First-principles data

L10 TiAl(101) / 4 atomic planes of hcp Ru(0001) / L10 TiAl(101) junction, bottom → top, 2:4:2 in-plane cells, strain ε_max = 2.7%, 0° between close-packed rows, aligned leads by DFT-r2SCAN (remark: this method missed its lab check; an idealized interface) → W_ad of the Ru/upper TiAl interface 4.95 J/m^2
dissociative electron capture by gaseous TaOCl₃ to give TaOCl₂ + Cl⁻ by ωB97M-V//ωB97X-D3(BJ) (remark: not checked against measurements) → E_th (thermochemical, 0 K) 1.25 eV